Calculated properties

InI3 adsorbed on the α-cristobalite SiO2 (101) surface (4.9 single silanols nm⁻²) (molecular adsorption, coverage 0.61 nm⁻²) was studied in r2SCAN+rVV10 (remark: this method missed its lab check; counts from the monomer, though the vapour can be largely dimers), where its adsorption energy, negative when adsorption is favourable equals -1.18 eV.